First-principles data

* ordered SnS₁.₂₅Se₀.₇₅, 2D slab, strained +4.8% along both in-plane axes: HSE06@PBE (remark: doubtful) electron affinity 5.1 eV
* SnPtS2Se2, sheet, +0.5% uniaxial strain in its plane, at right angles to a shortest lattice vector: PBEsol (remark: doubtful) electron affinity 4.6 eV
* ordered Sn₀.₅Ge₀.₅S, 2D slab: HSEsol (remark: doubtful) electron affinity 3.6 eV
* WMoSe4, sheet, +2% biaxial strain in its plane: PBE electron affinity 4.0 eV
* tin(IV) selenide, 2D slab: PBE electron affinity 5.3 eV
* Sn₃S₅Se, 2D slab: PBE (remark: doubtful) electron affinity 5.2 eV
* CdMnCl₄, 2D slab, at the lattice parameters of MgCdCl₄: HSE06 electron affinity 3.2 eV
* SnGeRhVS₆, 2D slab: PBE (remark: doubtful) electron affinity 3.9 eV
* lead(II) chloride, 2D slab, strained +3% along both in-plane axes: PBE electron affinity 4.5 eV
* SnSSe, 2D slab: PBE (remark: doubtful) electron affinity 6.2 eV
* ordered GaSe₀.₅S₀.₅, 2D slab, strained +3% along both in-plane axes: PBEsol (remark: doubtful) electron affinity 4.2 eV
* BiSbI₆, 2D slab, uniaxially strained by +2% along a shortest lattice vector: LDA electron affinity 3.9 eV
* indium monotelluride, 2D slab: r2SCAN electron affinity 3.7 eV
* bismuth(III) telluride, 2D slab, strained -1% along both in-plane axes: PBE+D3 electron affinity 4.3 eV
* ordered W₀.₅Mo₀.₅Te₂, 2D slab, strained +0.8% along both in-plane axes: HSE06@PBE electron affinity 3.3 eV
* PbSnO2, sheet: WC (remark: doubtful) electron affinity 3.1 eV